compound, symmetry, theory, remark, mixing enthalpy with respect to R3m BeZnTe₂ and R3m BeZnS₂ [meV/atom]
BeZnTeS, "Cm, no. 8", DFT (LDA), doubtful: it includes the strain energy of another functional's geometry, 59.99